First-principles data

The reaction [C4H9N]H* + RuO4 → [C4H9N]ORuO2(OH)* at a full inhibitor layer of butylamine (bound by BuNH2 → C4H10N* + ½ H2; 6.1 per nm²) on clean Cu(111) (1.48 nm² cell, gas at 10 Pa) was studied in transition-state theory on optB88-vdW//r2SCAN+rVV10 (remark: not checked against measurements; an unconfirmed saddle; with estimated vibrations), where its log10 of the backward rate constant (s⁻¹) at 250 °C equals -1.0. Within transition-state theory on ωB97M-V//r2SCAN+rVV10, the reaction N-H* + Hf(NMe2)4 → N-Hf(NMe2)3* + HNMe2 (Hf(NMe2)4 = tetrakis(dimethylamido)hafnium) at a full inhibitor layer of pinacolborane (bound by HBpin + H* → BC6H12O2* + H2; 1.7 per nm²), less one molecule per cell, on a-Si3N4 slab terminated by NH2 (4.3 nm⁻²) and NH (4.3 nm⁻²) (1.16 nm² cell, gas at 10 Pa) (remark: not checked against measurements; its edge-sharing tetrahedra may be unusually reactive; one patch of a glass that a learned potential made; the slab has a lower form; with estimated vibrations) is found to have a log10 of the backward rate constant (s⁻¹) at 250 °C of 10.4 and a log10 of the probability of reaction per gas-surface collision at 250 °C of -0.6. The reaction Hf(NEtMe)4 → HfC12H32N4(H)* (in which the surface's O-H bond parts, with what it took from the surface in brackets; Hf(NEtMe)4 = tetrakis(ethylmethylamido)hafnium) at a full inhibitor layer of aniline (bound by aniline + OH* → C6H6N* + H2O; 4.2 per nm²), less one molecule per cell, on amorphous HfO2 film surface with an areal OH density of 6.7/nm² (1.19 nm² cell, gas at 10 Pa) was studied in transition-state theory on optB88-vdW//r2SCAN+rVV10 (remark: not checked against measurements; one patch of a glass that a learned potential made; with estimated vibrations), where its log10 of the backward rate constant (s⁻¹) at 250 °C equals 9.1. The reaction CH3S* → CH3* + S* at a full inhibitor layer of methanethiol (bound by MeSH → CH3S* + ½ H2; 8.1 per nm²) on bare W(110) (1.48 nm² cell) was studied in transition-state theory on rev-vdW-DF2//r2SCAN+rVV10 (remark: r2SCAN+rVV10 missed its lab check on layers' densities and losses; a higher saddle may lie on the way; other bonds change too; the products may lie far above their lowest places; with estimated vibrations), where its log10 of the backward rate constant (s⁻¹) at 250 °C equals 6.9. Within transition-state theory on rev-vdW-DF2//r2SCAN+rVV10, the reaction O-H* + GaCl3 → O-GaCl2* + HCl at a full inhibitor layer of (dimethylamino)trimethylsilane (bound by SiMe3(NMe2) + H* → SiC3H9* + C2H7N; 2.7 per nm²) on amorphous Al2O3 film surface with an areal OH density of 7.2/nm² (1.11 nm² cell, gas at 10 Pa) (remark: not checked against measurements; one patch of a glass that a learned potential made; the slab has a lower form; with estimated vibrations) is found to have a log10 of the backward rate constant (s⁻¹) at 250 °C of 8.6, an activation energy from the local Arrhenius slope for gaseous product desorption at 250 °C of 0.22 eV and a log10 of the desorption rate constant of the gaseous product in s⁻¹ at 250 °C of 12.8. Within transition-state theory on rev-vdW-DF2//r2SCAN+rVV10, the reaction HfCl4 → HfCl4* (between the inhibitors) at a full inhibitor layer of (dimethylamino)dimethyl(octyl)silane (bound by SiMe2(nOct)(NMe2) → SiC12H28N* + ½ H2; 1.9 per nm²), less one molecule per cell, on clean Ru(0001) (1.57 nm² cell, gas at 10 Pa) (remark: not checked against measurements; from a constrained structure, not a true saddle; the inhibitors move aside, over an unknown barrier; the reference layer relaxed to a lower form; the top may be a constrained point on the way into the layer; with estimated vibrations) is found to have a log10 of the backward rate constant (s⁻¹) at 250 °C of -6.9 and a log10 of the probability of reaction per gas-surface collision at 250 °C of -0.1. The reaction C2H5S* → C2H5* + S* at a full inhibitor layer of diethyl sulfide (bound by Et2S → C2H5S* + C2H5*; 2.2 per nm²) on bare TiN(100) (1.78 nm² cell) was studied in transition-state theory on r2SCAN+rVV10 (remark: this method missed its lab check on layers' densities and losses; the products may lie far above their lowest places; the reference surface relaxed to a lower form; with estimated vibrations), where its log10 of the backward rate constant (s⁻¹) at 250 °C equals 3.1. The reaction Ru(EtCp)2 → C14H17Ru* + H* (by C-H scission; Ru(EtCp)2 = bis(ethylcyclopentadienyl)ruthenium) at a full inhibitor layer of bis(dimethylamino)dimethylsilane (bound by SiMe2(NMe2)2 + H* → SiC4H12N* + C2H7N; 2.0 per nm²), less one molecule per cell, on amorphous MoO3, OH coverage 4.1 nm⁻² (native MoOx model) (1.46 nm² cell, gas at 10 Pa) was studied in transition-state theory on rev-vdW-DF2//r2SCAN+rVV10 (remark: not checked against measurements; from a constrained structure, not a true saddle; one patch of a glass that a learned potential made; with estimated vibrations), where its log10 of the backward rate constant (s⁻¹) at 250 °C equals 6.2. The reaction Ru(tmm)(CO)3 → C7H5O3Ru* + H* (by C-H scission, and then H2O leaves to the gas; Ru(tmm)(CO)3 = tricarbonyl(trimethylenemethane)ruthenium) at a full inhibitor layer of ethanol (bound by EtOH + OH* → C2H5O* + H2O; 5.7 per nm²), less one molecule per cell, on model of the native oxide film on cobalt, wurtzite CoO(0001) with bridging OH at a surface density of 5.7 nm⁻² (1.40 nm² cell, gas at 10 Pa) was studied in transition-state theory on HSE06-D3(BJ)//r2SCAN+rVV10 (remark: not checked against measurements; from a constrained structure, not a true saddle; other bonds change too; the inhibitors move aside, over an unknown barrier; with estimated vibrations), where its log10 of the backward rate constant (s⁻¹) at 250 °C equals 1.1. The reaction Ru(PhEt)(Et-chd) → Ru(PhEt)* + Et-chd (Ru(PhEt)(Et-chd) = (1-ethyl-1,4-cyclohexadiene)(ethylbenzene)ruthenium) on amorphous InGaZnO4 film surface with an areal OH density of 6.9/nm² (1.16 nm² cell, gas at 10 Pa) was studied in transition-state theory on rev-vdW-DF2//r2SCAN+rVV10 (remark: this method missed its lab check on sticking probabilities; a lower path may exist; one patch of a glass that a learned potential made; the saddle may be that of another motion; the slab has a lower form; with estimated vibrations), where its log10 of the backward rate constant (s⁻¹) at 250 °C equals 4.8 and its log10 of the probability of reaction per gas-surface collision at 250 °C equals -11.3. Within transition-state theory on rev-vdW-DF2//r2SCAN+rVV10, the reaction [C9H17N2]* + Ru(tmm)(CO)3 → [C9H17N2]Ru(tmm)(CO)2* + CO (Ru(tmm)(CO)3 = tricarbonyl(trimethylenemethane)ruthenium) at a full inhibitor layer of 1,3-diisopropylimidazol-2-ylidene (bound by IiPr + H* → C9H17N2*; 0.7 per nm²) on methylated amorphous SiO2 (a model of SiOCH), with 2.8 Si-CH3 and 1.4 OH per nm² (1.45 nm² cell, gas at 10 Pa) (remark: not checked against measurements; a higher saddle may lie on the way; a product has no bond to the surface, and might desorb; an upper limit; from a constrained structure, not a true saddle; one patch of a glass that a learned potential made; the slab may have a lower form; with estimated vibrations) is found to have a log10 of the backward rate constant (s⁻¹) at 250 °C of 7.4. Within transition-state theory on optB88-vdW//r2SCAN+rVV10, the reaction Si(OH)(OtBu)3 → Si(OtBu)3* + OH* (Si(OH)(OtBu)3 = tris(tert-butoxy)(hydroxy)silane) at a full inhibitor layer of (dimethylamino)trimethylsilane (bound by SiMe3(NMe2) → SiC5H14N* + ½ H2; 2.0 per nm²) on clean Mo(110) (1.54 nm² cell, gas at 10 Pa) (remark: not checked against measurements; a product has no bond to the surface, and might desorb; from a constrained structure, not a true saddle; other bonds change too; the inhibitors move aside, over an unknown barrier; with estimated vibrations) is found to have a log10 of the backward rate constant (s⁻¹) at 250 °C of -10.0. The reaction Hf(NMe2)4 → C8H23HfN4* + H* (by C-H scission, on the surface's metal atoms; Hf(NMe2)4 = tetrakis(dimethylamido)hafnium) on bare cubic-phase TaN(100) with a distortion (1.54 nm² cell, gas at 10 Pa) was studied in transition-state theory on r2SCAN+rVV10 (remark: this method missed its lab check on sticking probabilities; a structure isn't fully relaxed; the ideal slab's distortion is peculiar to this cell), where its log10 of the backward rate constant (s⁻¹) at 250 °C equals 0.7 and its log10 of the probability of reaction per gas-surface collision at 250 °C equals 0.0. The reaction MoOCl4 → MoCl4* + O* on Si(100)-(2×1), with one NH2 and one H on each dimer, and every NH2 on the same side of the row (1.18 nm² cell, gas at 10 Pa) was studied in transition-state theory on r2SCAN+rVV10 (remark: this method missed its lab check on sticking probabilities; with estimated vibrations), where its log10 of the backward rate constant (s⁻¹) at 250 °C equals -11.9 and its log10 of the probability of reaction per gas-surface collision at 250 °C equals 0.0.